Simulation summary

Fe8CrTa7Sb8(100) surface (F-43m)
functional: r²SCAN
surface formation energy: 2.14 J m-2

CsGe8H (P21/m), wavelength: 193
functional: HSE06 with independent particles
HSE06 absorption coefficient at 193 nm: 156.61 per μm
independent-particle optical dielectric constant from the HSE06 band structure: 11.92

InSb2Se4I (C2/m)
functional: r2SCAN, of the electrons alone, at long wavelengths
n: 3.337
birefringence Δn: 0.575

SiAsH (R3m)
functional: r2SCAN+rVV10
E_form: -0.03 eV/atom